Computed values

compound	space group	method	result
tetragonal CsGeI4Tl	I4mm, No. 107	r²SCAN+rVV10	number of electrons in occupied 5p states per Cs atom 6.0; barycentre of the filled part of the Cs 5p band referenced to the valence band edge E_v -8.36 eV; number of electrons in occupied 6s states per Tl atom 2.0; barycentre of the filled part of the Tl 6s band referenced to the valence band edge E_v -5.28 eV; number of electrons in occupied 6p states per Tl atom 0.8; number of electrons in occupied 4s states per Ge atom 1.9
monoclinic N6NbY3Zr2	C2/m, No. 12	r2SCAN meta-GGA	elastic shear modulus 153 GPa; modulus of elasticity 373 GPa; lateral contraction ratio ν 0.22; ρ_calc 6.73 g cm⁻³; K 221 GPa; elastic anisotropy (universal index) 0.08
orthorhombic CaFeN4Nb2	Cmcm, No. 63	r2SCAN meta-GGA	number of electrons in occupied 3d states per Fe atom 6.4; band center ε_3d − E_F of occupied Fe states -3.32 eV; number of electrons in occupied 4d states per Nb atom 3.3; band center ε_4d − E_F of occupied Nb states -4.45 eV; number of electrons in occupied 2p states per N atom 4.2; band center ε_2p − E_F of occupied N states -4.87 eV
tetragonal GaO6PdRh	P42nm, No. 102	HSE06 hybrid DFT	maximum magnitude of the atomic-sphere moment μ(Rh) 0.87 Bohr magnetons; maximum magnitude of the atomic-sphere moment μ(O) 0.14 Bohr magnetons
orthorhombic AtCl3Nb	Immm, No. 71	r²SCAN+rVV10 shifted to the HSE06 gap	RI (long-wavelength limit) 2.38; electronic contribution to the dielectric constant 5.66; index of refraction n for 589 nm light 2.70; long-wavelength birefringence 0.152; birefringence at a wavelength of 589 nm 0.332; direct absorption edge (α = 1 μm⁻¹) 2.29 eV
LaPdSbO6	P312	r2SCAN meta-GGA	m_e* (DOS) 4.2 m0; effective density of states in the conduction band at room temperature 2.2e+20 cm^-3; energy difference between the first and second conduction bands 0.32 eV; hole effective mass 4.4 m0; m_dh* 13 m0; effective density of states at the valence band edge at room temperature 1.2e+21 cm^-3
Ba2Pt4AgIn3	P-4m2	r2SCAN meta-GGA	NN Pt–In separation 2.67 Å; NN Pt–Ag separation 2.77 Å; NN Ba–Pt separation 3.56 Å
triclinic GaIn3Mg	P-1, No. 2	r2SCAN meta-GGA	abs(C_Q) for Ga 10.0 MHz; highest-frequency Ga NQR line 5.16 MHz
orthorhombic IrMgPdZn	Pmmm, No. 47	r2SCAN meta-GGA	bulk modulus 163 GPa
MnV4O12	C2	r²SCAN+U	E_hull 66 meV/atom; ρ_calc 3.25 g cm⁻³
cubic Co2Mg3Mn	Fd-3m, No. 227	r2SCAN meta-GGA	abs(C_Q) for Mn 29.4 MHz; highest-frequency Mn NQR line 8.83 MHz; electric field gradient V_zz at Co 3.25 ×10²¹ V/m²; η_Q(Co) 0.96; abs(C_Q) for Co 33.0 MHz; highest-frequency Co NQR line 6.37 MHz
C18H8CuF4N2O4	P-1	r²SCAN+rVV10	ratio of bulk to shear moduli (K/G) 3.45; speed of longitudinal sound waves 3.50 km/s; transverse speed of sound 1.60 km/s; average elastic wave velocity v_m 1.81 km/s; Debye temperature 249 K; κ_ph,min 0.80 W/(m·K)
tetragonal Cl7Cs3Ru	P4/mbm, No. 127	r²SCAN+rVV10	⟨V_Bader⟩(Cs) 37.9 Å^3; ⟨V_Bader⟩(Ru) 12.3 Å^3; ⟨V_Bader⟩(Cl) 31.3 Å^3
tetragonal Cr5S8Zn	I-4m2, No. 119	r2SCAN meta-GGA	ratio of bulk to shear moduli (K/G) 2.36; speed of longitudinal sound waves 6.16 km/s; transverse speed of sound 3.20 km/s; average elastic wave velocity v_m 3.58 km/s; Debye temperature 407 K; κ_ph,min 1.0 W/(m·K)
Cs2RaAm2O7	I4/mmm	r2SCAN meta-GGA	magnetic moment per atom 0.00 μB/atom
trigonal LiMnO6Te	P312, No. 149	r2SCAN meta-GGA	theoretical width of the forbidden gap in the insulating spin sub-band 2.40 eV
trigonal O8P2Rb2U	P-3, No. 147	HSE06 hybrid DFT	maximum magnitude of the atomic-sphere moment μ(U) 1.70 Bohr magnetons
monoclinic Fe3P4Pt	Pm, No. 6	r2SCAN meta-GGA	formation energy per atom -0.37 eV per atom
C18H12N2O2Pt	P21/c	r²SCAN+rVV10	abs(C_Q) for O 7.99 MHz; highest-frequency O NQR line 2.36 MHz
orthorhombic Al7Zn5	Pmm2, No. 25	r2SCAN meta-GGA	unscreened plasma frequency 9.22 eV; r.m.s. Fermi speed 12.5 ×10⁵ m/s; ρ_0λ product 7.84 ×10⁻¹⁶ Ω m²; minimum plasma energy ħω_p 8.66 eV; largest principal plasma frequency 9.69 eV; ρλ product along the best axis 7.34 ×10⁻¹⁶ Ω m²
rhombohedral Hf4N8Sc3Ta	R-3m, No. 166	r2SCAN meta-GGA	abs(C_Q) for Ta 97.5 MHz; highest-frequency Ta NQR line 20.9 MHz
monoclinic Ba2In2Pd	C2/m, No. 12	r2SCAN meta-GGA	number of electrons in occupied 5p states per Ba atom 6.0; band center ε_5p − E_F of occupied Ba states -14.06 eV; number of electrons in occupied 4d states per Pd atom 9.5; band center ε_4d − E_F of occupied Pd states -2.84 eV; number of electrons in occupied 5s states per In atom 1.5; band center ε_5s − E_F of occupied In states -5.16 eV
orthorhombic AlGa2Hf3NiRh2	Amm2, No. 38	r2SCAN meta-GGA	interband ε_2 at 0.5 eV 27; interband ε_2 at 0.75 eV 17; interband ε_2 at 1 eV 18; interband ε_2 at 1.25 eV 33; interband ε_2 at 1.5 eV 31; interband ε_2 at 2 eV 22
FrAmCl6	R-3m	r²SCAN+rVV10	splitting between the top valence band and the next same-spin band 0.02 eV